Computed values

Task: estimate the scalar-relativistic ωB97M-V result for an isolated pair of neutral Ne and Al atoms (lowest electronic state found, relative to the separate atoms) (remark: not checked against measurements).
Answer: pair potential V(r) at r = 0.4 Å 634.2 eV, pair potential V(r) at r = 0.45 Å 466.3 eV, pair potential V(r) at r = 0.5 Å 354.6 eV, pair potential V(r) at r = 0.6 Å 225.9 eV, pair potential V(r) at r = 0.7 Å 149.0 eV and pair potential V(r) at r = 0.8 Å 88.41 eV